Calculated properties

With r²SCAN, we obtain for an H atom (neighbours Ga at 1.55 Å (which has 3 O); nearest O at 2.73 and 2.80 Å) at interstitial H (charge -1; as H on metal; nearest metals Ga at 1.6 Å, In at 2.9 Å, Zn at 2.9 Å, In at 3.1 Å and Zn at 3.1 Å) in a-InGaZnO4 at a low density of 4.75 g/cm³ (remark: such values missed their lab check, which had only other elements; a learned potential made the glass; the structure isn't a minimum in HSE06; usually not the lowest form at this charge; includes a lasting rearrangement of the glass) a quadrupole coupling C_Q of ²H of 0.079 MHz and a field-gradient asymmetry η of 0.01. Calculations on an H atom (neighbours Ga at 1.64 Å (which has 3 O), Ga at 1.98 Å (4 O); nearest O at 2.37 and 2.60 Å) at an O vacancy holding one H (charge +1; as H on metal; the missing O was bonded to 2 In and 2 Ga; nearest metals Ga at 1.8 Å, Ga at 2.1 Å, In at 2.5 Å, In at 2.5 Å and Zn at 3.2 Å) in amorphous phase of In-Ga-Zn-O with 4:2:3 cation stoichiometry with r²SCAN (remark: such values missed their lab check, which had only other elements; a learned potential made the glass) yield a quadrupole coupling C_Q of ²H of 0.061 MHz and a field-gradient asymmetry η of 0.17.